DFT results

formula  symmetry  system  experiment  method  remark  result
triclinic Nb3BiLa12O28  P1  -  -  HSE  -  volume per atom 15.5 A^3/atom
monoclinic Mn3WB4  Pm  -  -  r²SCAN  -  bulk modulus 255 GPa
cubic AlZn6CuSe8  F-43m  -  -  r²SCAN+rVV10  -  modulus of rigidity 29 GPa; elastic modulus 75 GPa
trigonal Sr4Ca6O26P6  P-3  -  -  r²SCAN  -  modulus of rigidity 48 GPa; elastic modulus 123 GPa
tetragonal ZnPdTi4  P4/mmm  -  -  r²SCAN+rVV10  -  calculated band gap 0.00 eV
trigonal CeGeAsO6  P312  -  -  r²SCAN  the magnetic order is undecided  maximum magnetic moment on an individual atom 0.96 μ_B; Js 0.11 T; energy by which FM order is favored over the best competing order 0.0 meV per magnetic atom
(11-20)-oriented rhombohedral lanthanum tungsten nitride surface  -  -  -  r²SCAN  -  surface formation energy 1.43 J/m2
rhombohedral Zr2Hf2MgLi6N8  R-3m  -  -  r²SCAN  -  magnetic moment 0.00 μ_B/atom
tetragonal CoMn  P4/nmm  -  -  r²SCAN  -  magnetic moment 0.00 μ_B/atom
tetragonal Cd2PbTe4  I-42m  -  -  r²SCAN+rVV10  -  magnetic moment 0.00 μ_B/atom
rock-salt chromium nitride  -  -  density = 6.14 g/cm³ (cubic, theoretical), cohesive energy = 5.15 eV per atom (rock-salt)  r²SCAN  -  volumetric mass density 6.17 g cm⁻³; energy relative to competing phases -315 meV/atom; atomization energy per atom 5.00 eV per atom
triclinic Mn15Si8O32  P1  -  -  r²SCAN+U  -  ΔEf -2.51 eV per atom
monoclinic Zr5U4C9  C2/m  -  -  r²SCAN  -  volume per atom 14.2 A^3/atom
MnP-type iridium monosilicide  Pnma  elements: metals  -  r²SCAN  -  lowest formation energy of an AB + BA antisite defect pair 3.43 eV
(10-10)-oriented hexagonal Au3Ag2K surface  P6/mmm  -  -  RPBE  relaxed again to a volume 8% larger than its try's  RPBE-calculated adsorption energy E_ads for CO -0.49 eV
triclinic NaBaBiB2O6  P-1  -  -  r²SCAN+rVV10  -  magnetic moment 0.00 μ_B/atom
LiSn4Se8  C2/m  (001) surface  -  r²SCAN  -  surface formation energy 0.11 J/m2
(100)-oriented tetragonal CuV surface  P4/nmm  -  -  r²SCAN  -  vacuum work function 3.74 eV
monoclinic rubidium carbonate  P21/c  -  -  r²SCAN+rVV10  -  magnetic moment 0.00 μ_B/atom
rhombohedral Rh4PbO8  R-3m  -  -  r²SCAN  -  modulus of rigidity 44 GPa; elastic modulus 114 GPa
monoclinic WSn3O6  C2/c  -  -  GGA-PBEsol  -  volumetric mass density 6.45 g cm⁻³; energy relative to competing phases 16 meV/atom
(110)-oriented cubic W2TiSc surface  Fm-3m  -  -  r²SCAN  perhaps lowered by a distortion  surface formation energy 1.61 J/m2
cubic ScLiCs2Cl6  Fm-3m  -  -  r²SCAN+rVV10  -  bulk modulus 28 GPa
tetragonal IrNi  I41/amd  -  -  r²SCAN  -  bulk modulus 292 GPa